F6Na2Ti (R3, no. 146) by r²SCAN → electronic permittivity 2.00, lowest optical vibration at Γ 92 cm⁻¹, highest vibration at Γ, with the longitudinal shift 682 cm⁻¹, mean frequency of the polar vibrations 193 cm⁻¹
Au2CdS4Si (I-42d, no. 122) by r2SCANh → electronic permittivity 4.41, lowest optical vibration at Γ 28 cm⁻¹, highest vibration at Γ, with the longitudinal shift 540 cm⁻¹
rock-salt GaN by r2SCANh → electronic permittivity 6.86, lowest optical vibration at Γ 262 cm⁻¹, highest vibration at Γ, with the longitudinal shift 696 cm⁻¹ [observed: GaN (wurtzite, P63mc): electronic permittivity 5.35 (high-frequency)]
BHO2 (Cc, no. 9) by r²SCAN → electronic permittivity 2.74, lowest optical vibration at Γ 261 cm⁻¹, highest vibration at Γ, with the longitudinal shift 3316 cm⁻¹
AlBiCaO6Ti (Pc, no. 7) by r2SCANh → electronic permittivity 5.30, lowest optical vibration at Γ 30 cm⁻¹, highest vibration at Γ, with the longitudinal shift 782 cm⁻¹
AuClSZn (Pmc2_1, no. 26) by HSEsol → electronic permittivity 4.17, lowest optical vibration at Γ 46 cm⁻¹, highest vibration at Γ, with the longitudinal shift 396 cm⁻¹
AlCuIn2O5 (P-6m2, no. 187) by r²SCAN → electronic permittivity 4.28, lowest optical vibration at Γ 73 cm⁻¹, highest vibration at Γ, with the longitudinal shift 784 cm⁻¹, mean frequency of the polar vibrations 374 cm⁻¹
La9O24Sc7 (P-1, no. 2) by r²SCAN → electronic permittivity 4.60, lowest optical vibration at Γ 46 cm⁻¹, highest vibration at Γ, with the longitudinal shift 664 cm⁻¹, mean frequency of the polar vibrations 104 cm⁻¹
BaIn4Se7 (Pc, no. 7) by HSEsol → electronic permittivity 6.01, lowest optical vibration at Γ 23 cm⁻¹, highest vibration at Γ, with the longitudinal shift 254 cm⁻¹
Ge2In4MgN8Zn (Pc, no. 7) by r2SCANh → electronic permittivity 5.82, lowest optical vibration at Γ 97 cm⁻¹, highest vibration at Γ, with the longitudinal shift 759 cm⁻¹
MgTi2O5 (Cmc21) by r²SCAN → electronic permittivity 4.89, lowest optical vibration at Γ 122 cm⁻¹, highest vibration at Γ, with the longitudinal shift 890 cm⁻¹, lowest polar vibration 122 cm⁻¹, static birefringence 3.50
InPaO3 (Pm-3m) by HSE → electronic permittivity 5.71, lowest optical vibration at Γ -29 cm⁻¹, highest vibration at Γ, with the longitudinal shift 628 cm⁻¹
F7GeHo (P2_1/c, no. 14) by r2SCAN0 → electronic permittivity 2.09, lowest optical vibration at Γ 74 cm⁻¹, highest vibration at Γ, with the longitudinal shift 724 cm⁻¹
Mg2Mo3O8 (P63mc) by HSE → electronic permittivity 5.10, lowest optical vibration at Γ 78 cm⁻¹, highest vibration at Γ, with the longitudinal shift 878 cm⁻¹
Al2LiN4Ta (Pmn2_1, no. 31) by r²SCAN → electronic permittivity 4.89, lowest optical vibration at Γ 136 cm⁻¹, highest vibration at Γ, with the longitudinal shift 926 cm⁻¹
AlBr3Cl6Hg4Tl2 (P1, no. 1) by HSEsol → electronic permittivity 3.66, lowest optical vibration at Γ 14 cm⁻¹, highest vibration at Γ, with the longitudinal shift 516 cm⁻¹
FNZn2 (Pna2_1, no. 33) by r²SCAN → electronic permittivity 3.38, lowest optical vibration at Γ 42 cm⁻¹, highest vibration at Γ, with the longitudinal shift 809 cm⁻¹, mean frequency of the polar vibrations 131 cm⁻¹
SrZn2TiTaN5 (Cc) by HSE → electronic permittivity 5.38, lowest optical vibration at Γ 73 cm⁻¹, highest vibration at Γ, with the longitudinal shift 887 cm⁻¹
Al2FeO12V3 (C2/m, no. 12) by HSE06, on the structure from r2SCAN+U → electronic permittivity 4.73
GdNaO6Ti2 (Cmcm, no. 63) by HSE06, on the structure from r2SCAN → electronic permittivity 5.16
beta-NaFeO2-type MgN2Si by r²SCAN → electronic permittivity 4.07, lowest optical vibration at Γ 223 cm⁻¹, highest vibration at Γ, with the longitudinal shift 1038 cm⁻¹
LiNbO3-type NiO3Ti by HSE06, on the structure from r2SCAN → electronic permittivity 5.24
Hf2N2O (P1, no. 1) by r²SCAN → electronic permittivity 6.48, lowest optical vibration 96 cm⁻¹, highest vibration at Γ, with the longitudinal shift 802 cm⁻¹
Ca3HgO12Ti4 (P2_1/m, no. 11) by r2SCANh → electronic permittivity 5.53, lowest optical vibration at Γ 56 cm⁻¹, highest vibration at Γ, with the longitudinal shift 821 cm⁻¹